{"formula": "beta-N4Si3", "case": "C–Hf complex (C_Si–Hf_Si), charge +1, spin 1/2, about C1 symmetry, nucleus: N with 3 Si at 1.74 to 1.75 Å, 2.89 Å from the atom with the most spin", "xc": "r2SCAN on HSE06 geometries", "remark": "in a test radical the isotropic part was over 25% off the all-electron value", "¹⁴N isotropic hyperfine coupling constant [MHz]": 5.59, "axial part b of the ¹⁴N hyperfine interaction (A∥ = a_iso + 2b) [MHz]": 3.14}
{"formula": "cubic BN", "case": "C–vacancy complex (C_N–V_B), charge -1, spin 1/2, about Cs symmetry, nucleus: N with 4 B at 1.55 to 1.59 Å, 2.48 Å from the atom with the most spin, mean of 2 alike", "xc": "r2SCAN on HSE06 geometries", "remark": "in a test radical the isotropic part was over 25% off the all-electron value", "¹⁴N isotropic hyperfine coupling constant [MHz]": 5.40, "axial part b of the ¹⁴N hyperfine interaction (A∥ = a_iso + 2b) [MHz]": 1.80}
{"formula": "w-AlN", "case": "Ti dopant on an Al site, charge 0, spin 1/2, about Cs symmetry, nucleus: N with 3 Al at 1.87 to 1.88 Å and 1 Ti at 2.06 Å, 2.06 Å from the atom with the most spin", "xc": "r2SCAN on HSE06 geometries", "remark": "in a test radical the isotropic part was over 25% off the all-electron value", "¹⁴N isotropic hyperfine coupling constant [MHz]": -1.69, "axial part b of the ¹⁴N hyperfine interaction (A∥ = a_iso + 2b) [MHz]": 1.18}
{"formula": "cubic O3Y2", "sg": "No. 206", "case": "N–N complex (N_O–N_O), charge -1, spin 1/2, about C2 symmetry, nucleus: N with 4 Y at 2.25 to 2.35 Å, part of the defect and with the most spin, mean of 2 alike", "xc": "DFT-HSE06", "remark": "this charge is never the stable one", "¹⁴N isotropic hyperfine coupling constant [MHz]": 18.5, "axial part b of the ¹⁴N hyperfine interaction (A∥ = a_iso + 2b) [MHz]": 21.7, "quadrupolar coupling constant C_Q for nitrogen-14 [MHz]": 3.70, "quadrupolar asymmetry parameter η_Q": 0.30, "spin density integrated over the atom's Voronoi cell [electrons]": 0.473, "spin-up minus spin-down s occupation in the atom's PAW sphere [electrons]": 0.013}
{"formula": "diamond (C)", "case": "Al–N complex (Al_C–N_C), charge +1, spin 1/2, about Cs symmetry, nucleus: N with 3 C at 1.50 to 1.51 Å and 1 Al at 1.76 Å, part of the defect, 2.9 Å from the atom with the most spin", "xc": "PBEsol on HSE06 geometries", "remark": "probably depends on the cell's size", "¹⁴N isotropic hyperfine coupling constant [MHz]": -0.54, "axial part b of the ¹⁴N hyperfine interaction (A∥ = a_iso + 2b) [MHz]": 0.28, "quadrupolar coupling constant C_Q for nitrogen-14 [MHz]": -5.18, "spin density integrated over the atom's Voronoi cell [electrons]": 0.003}
{"formula": "wurtzite GaN", "sg": "P63mc", "case": "Li on Ga's site next to P on N's site, charge +1, spin 1/2, about C1 symmetry, nucleus: N with 1 Li at 1.88 Å and 3 Ga at 1.89 to 1.91 Å, 2.94 Å from the atom with the most spin, mean of 2 alike", "xc": "DFT-HSE06", "remark": "this charge is never the stable one", "¹⁴N isotropic hyperfine coupling constant [MHz]": 12.7, "axial part b of the ¹⁴N hyperfine interaction (A∥ = a_iso + 2b) [MHz]": 4.14, "quadrupolar coupling constant C_Q for nitrogen-14 [MHz]": -1.72, "quadrupolar asymmetry parameter η_Q": 0.14, "spin density integrated over the atom's Voronoi cell [electrons]": 0.080, "spin-up minus spin-down s occupation in the atom's PAW sphere [electrons]": 0.005}
{"formula": "3C-CSi", "case": "N–vacancy complex (N_C–V_Si), 3C polytype, charge -1, spin 1, about C3v symmetry, nucleus: N with 3 Si at 1.77 Å, part of the defect, 3.43 Å from the atom with the most spin", "xc": "DFT-HSE06", "¹⁴N isotropic hyperfine coupling constant [MHz]": -1.60, "axial part b of the ¹⁴N hyperfine interaction (A∥ = a_iso + 2b) [MHz]": -0.03, "quadrupolar coupling constant C_Q for nitrogen-14 [MHz]": -2.86, "quadrupolar asymmetry parameter η_Q": 0.00, "spin density integrated over the atom's Voronoi cell [electrons]": 0.002, "spin-up minus spin-down s occupation in the atom's PAW sphere [electrons]": -0.001}
{"formula": "monoclinic HfO2", "case": "Sn–N complex (Sn_Hf–N_i), charge +2, spin 1/2, about C1 symmetry, nucleus: N with 2 O at 1.34 to 1.37 Å and 4 Hf at 2.38 to 2.94 Å, part of the defect and with the most spin", "xc": "DFT-HSE06", "¹⁴N isotropic hyperfine coupling constant [MHz]": 44.4, "axial part b of the ¹⁴N hyperfine interaction (A∥ = a_iso + 2b) [MHz]": 42.3, "quadrupolar coupling constant C_Q for nitrogen-14 [MHz]": 5.16, "quadrupolar asymmetry parameter η_Q": 0.40, "spin density integrated over the atom's Voronoi cell [electrons]": 0.669, "spin-up minus spin-down s occupation in the atom's PAW sphere [electrons]": 0.024}
{"formula": "sinoite (N2OSi2)", "case": "Al–B complex (Al_Si–B_Si), charge 0, spin 1, about C1 symmetry, nucleus: N with 1 B at 1.58 Å, 1 Si at 1.77 Å and 1 Al at 1.93 Å, with the most spin", "xc": "r2SCAN on HSE06 geometries", "remark": "in a test radical the isotropic part was over 25% off the all-electron value", "¹⁴N isotropic hyperfine coupling constant [MHz]": 24.6, "axial part b of the ¹⁴N hyperfine interaction (A∥ = a_iso + 2b) [MHz]": 18.6}
{"formula": "bixbyite In2O3", "sg": "No. 206", "case": "Al–N complex (Al_In–N_O), charge +2, spin 1/2, on the In site with 6 O at a mean 2.19 Å, about C1 symmetry, nucleus: N with 1 O at 1.37 Å, 1 Al at 1.91 Å and 1 In at 2.53 Å, part of the defect and with the most spin", "xc": "DD-PBE0 on HSE06 geometries", "¹⁴N isotropic hyperfine coupling constant [MHz]": 28.5, "axial part b of the ¹⁴N hyperfine interaction (A∥ = a_iso + 2b) [MHz]": 35.6, "quadrupolar coupling constant C_Q for nitrogen-14 [MHz]": -5.98, "spin density integrated over the atom's Voronoi cell [electrons]": 0.711}
{"formula": "zinc-blende GaP", "case": "N–vacancy complex (N_P–V_P), charge 0, spin 1/2, about C1 symmetry, nucleus: N with 4 Ga at 2.03 to 2.06 Å, part of the defect, 2.06 Å from the atom with the most spin", "xc": "PBEsol on HSE06 geometries", "remark": "this charge is never the stable one", "¹⁴N isotropic hyperfine coupling constant [MHz]": 38.3, "axial part b of the ¹⁴N hyperfine interaction (A∥ = a_iso + 2b) [MHz]": 2.74, "quadrupolar coupling constant C_Q for nitrogen-14 [MHz]": -0.39, "spin density integrated over the atom's Voronoi cell [electrons]": 0.073}
{"formula": "theta-Al2O3", "case": "N–N complex (N_O–N_O), charge -1, spin 1/2, on the O site with 3 Al at a mean 1.79 Å and the O site with 3 Al at a mean 1.79 Å, about C2h symmetry, nucleus: N with 3 Al at 1.78 to 1.85 Å, part of the defect and with the most spin, mean of 2 alike", "xc": "PBEsol on HSE06 geometries", "remark": "this charge is never the stable one", "¹⁴N isotropic hyperfine coupling constant [MHz]": 32.6, "axial part b of the ¹⁴N hyperfine interaction (A∥ = a_iso + 2b) [MHz]": 21.6, "quadrupolar coupling constant C_Q for nitrogen-14 [MHz]": 2.32, "spin density integrated over the atom's Voronoi cell [electrons]": 0.446}